La2FeO4 (I4/mmm) / PET-OMat-S (machine-learned potential) / bulk elastic modulus: 116 GPa
MgW2O6 (Pmn21), Li substituting for Mg, 1 in 4 / HISS / N(E) within ~0.4 eV of EF: 0.229 states/eV per atom
CrMnAl (I4mm) / MS1 / calculated band gap: 0.0 eV
MnPt5 (C2/m) / DFT-PBEsol (remark: not the ground state) / longitudinal sound speed in the polycrystalline material: 4.336 km s⁻¹ / transverse sound velocity vt of the polycrystalline aggregate: 2.066 km s⁻¹ / Debye temperature from elastic constants: 282.2 K
Pd3Rh(1 0 0) surface (I4/mmm), 7.7 Å thick layer / hybrid DFT (HSE06) / calculated band gap: 0.0 eV
UPdGa (P31m), neutral Ga vacancy, 27-atom cell / DFT-PBEsol / mean outward relaxation of the nearest neighbours around the defect: -0.032 angstrom / largest displacement magnitude among host-lattice atoms: 0.140 angstrom
Ti2S3 (R-3), substitutional Sn on the Ti site (Sn_Ti) (site 2 of 3), 1 of 12 replaced / DFT-PBEsol / N(E) within ~0.4 eV of EF: 0.603 states/eV per atom
PrNaS2(11-20) surface (R-3m), 6.1 Å thick layer / DFT-PBEsol / average nearest-neighbor distance: 2.733 angstrom / slab thickness between the outermost nuclei: 3.974 angstrom / smallest interatomic separation: 2.686 angstrom